Calculated properties

compound  space group  method  bulk modulus [GPa]
trigonal TaWSiC3  No. 156  PET-OMat-S (machine-learned potential)  208